crystal; system; method; remark; result
cleavage of hydrogen from surface-bound CH₃CCH, with CH₃CC and H both staying adsorbed, on Al₃Ta(110) terminated by aluminum; -; rev-vdW-DF2; this method missed its lab check; "forward barrier Ea,fwd, referenced to the adsorbed reactant 1.27 eV; transition-state energy relative to the gas-phase reactant -0.41 eV"
Ru(C₂H₅)(CO)* → Ru(CO)* + C₂H₅* on Ru(10-11); -; optB88-vdW//rev-vdW-DF2; the same calculation in rev-vdW-DF2 missed its lab check; forward barrier Ea,fwd, referenced to the adsorbed reactant 0.19 eV
the reaction CHC* → CH* + C* on Mo(321); -; rev-vdW-DF2; this method missed its lab check; forward barrier Ea,fwd, referenced to the adsorbed reactant 1.33 eV
CCHCHCHC* → CHCHC* + CHC* on Rh(211); -; r2SCAN+rVV10//rev-vdW-DF2; "the same calculation in rev-vdW-DF2 missed its lab check; the slab's lower magnetic state isn't used"; forward barrier Ea,fwd, referenced to the adsorbed reactant 1.15 eV
SiOC(CH₃)(CHC(CH₃)(O))* → acac* + Si* on the Ir(111) surface; acac: acetylacetonate; RPBE//rev-vdW-DF2; -; forward barrier Ea,fwd, referenced to the adsorbed reactant 0.58 eV
cleavage of hydrogen from surface-bound C₂H₅, with CH₃CH and H both staying adsorbed, on NiSi₂(111) terminated by silicon; -; r2SCAN+rVV10//rev-vdW-DF2; the same calculation in rev-vdW-DF2 missed its lab check; forward barrier Ea,fwd, referenced to the adsorbed reactant 1.91 eV
surface reaction CH₃NCH₂_ads → CH₃NCH_ads + H_ads on NiAl(110), Al/Ni termination; -; RPBE//rev-vdW-DF2; -; "forward barrier Ea,fwd, referenced to the adsorbed reactant 0.52 eV; transition-state energy relative to the gas-phase reactant 0.36 eV"
the reaction MoO2(NH3)Cl* → MoO2Cl* + NH3* on Mo/N-terminated β-Mo2N(001); -; rev-vdW-DF2; "this method missed its lab check; DFT didn't follow the whole path"; forward barrier Ea,fwd, referenced to the adsorbed reactant 0.14 eV
the reaction CHCHCHO* → CHCHCH* + O* on Cu(111); -; RPBE//rev-vdW-DF2; -; forward barrier Ea,fwd, referenced to the adsorbed reactant 1.81 eV
the reaction Ru(tmm)* → Ru* + tmm* on Ru/Si-terminated CsCl-type RuSi(110); tmm: trimethylenemethane; optB88-vdW//rev-vdW-DF2; the same calculation in rev-vdW-DF2 missed its lab check; forward barrier Ea,fwd, referenced to the adsorbed reactant 1.75 eV
the reaction CCHCHC* → CHCHC* + C* on Mo/Si-terminated tetragonal MoSi2(110); -; r2SCAN+rVV10//rev-vdW-DF2; "the same calculation in rev-vdW-DF2 missed its lab check; the surface itself rearranges; a much lower path may exist"; forward barrier Ea,fwd, referenced to the adsorbed reactant 2.22 eV
cleavage of hydrogen from surface-bound AlH(CH₃)F, with Al(CH₃)F and H both staying adsorbed, on RuAl(100) terminated by aluminum; -; r2SCAN+rVV10//rev-vdW-DF2; the same calculation in rev-vdW-DF2 missed its lab check; "forward barrier Ea,fwd, referenced to the adsorbed reactant 1.27 eV; transition-state energy relative to the gas-phase reactant -1.36 eV"
reaction ScCl* → Sc* + Cl* on Sc/Si-terminated ScSi(010) (axes c < a < b); -; rev-vdW-DF2; "this method missed its lab check; the program warned about an electronic state"; forward barrier Ea,fwd, referenced to the adsorbed reactant 0.74 eV
F–H bond scission of HF* to F* + H* over the Si termination of NbSi₂(10-12); -; r2SCAN+rVV10//rev-vdW-DF2; the same calculation in rev-vdW-DF2 missed its lab check; "forward barrier Ea,fwd, referenced to the adsorbed reactant 0.16 eV; transition-state energy relative to the gas-phase reactant -0.08 eV"
Ni(CH₂CHCH₂)(CH₂CHCH)* → Ni(CH₂CHCH₂)* + CH₂CHCH* on Ni(111); -; optB88-vdW//rev-vdW-DF2; "the same calculation in rev-vdW-DF2 missed its lab check; the saddle has no imaginary mode on a rigid slab"; forward barrier Ea,fwd, referenced to the adsorbed reactant 0.52 eV